Computed values

formula & space group & theory & calculated electronic band gap [eV] & lab value \\
\hline
LiCu$_2$BP$_2$O$_8$(OH)$_2$ & C2/c, monoclinic & HSE06 & 4.20 & - \\
GeTaS4 & C2/m & r²SCAN+rVV10 & 0.00 & - \\
SiO$_2$ & C2/m, monoclinic & r2SCAN & 6.89 & SiO2 (phase not stated): band gap 9.0 eV (300 K) \\
Sr$_3$La$_3$Al$_3$Ti$_2$ReO$_{18}$ & P1, triclinic & HSE06 & 1.76 & - \\
YAl$_3$Se$_6$ & P1, triclinic & r²SCAN+rVV10 & 1.54 & - \\
Al$_2$SeO$_6$ & P4$_2$/mnm, tetragonal & HSE06 & 3.77 & - \\
Cs$_2$S & P6$_3$/mmc, hexagonal & r²SCAN+rVV10 & 2.30 & - \\
ZnGaAlSe$_4$ & I$\bar{4}$, tetragonal & HSE06 & 2.80 & - \\
NaSbO$_3$ & I4$_1$, tetragonal & DD-RSH-CAM with spin-orbit coupling & 6.66 & NaSbO3 (ilmenite, R-3): band gap 3.6 eV \\
Ga$_2$O$_3$ & Cc, monoclinic & DD-RSH-CAM with spin-orbit coupling & 6.10 & Ga2O3 (C2/m): band gap 4.9 eV (bulk) \\
La2Pd2S5 & Amm2 & r²SCAN+rVV10 & 0.26 & - \\
BeNb3O6 & Cmc21 & r2SCAN & 0.00 & - \\
CuHg(SeO$_3$)$_2$ & P2$_1$/c, monoclinic & HSE06 & 3.87 & - \\
Be$_3$BO$_4$ & P$\bar{4}$2m, tetragonal & HSE06 & 5.95 & - \\
Cu$_3$SnO$_5$ & P1, triclinic & HSE06+D3 & 3.09 & - \\
KOsBeH$_7$ & P2$_1$, monoclinic & r2SCAN & 4.15 & - \\
Mg7NiMn6O14 & R-3 & HSE06 & 3.67 & - \\
Ag$_2$TaSbO$_6$ & C2/m, monoclinic & HSE06 & 2.96 & - \\
Ag6O(SeO3)2 & R-3m & DD-r²SCANH with spin-orbit coupling & 3.10 & - \\
Si3PH6 & I213 & r2SCAN & 4.48 & - \\
CrS & Fm-3m & HSE06 & 0.00 & - \\
Ni$_2$ZrO$_4$ & P1, triclinic & r²SCAN+U & 3.37 & - \\
Ac2Ge3 & I-42d & r2SCAN & 0.00 & - \\
BaHfAl & Cmcm, orthorhombic & PBEsol & 0.00 & - \\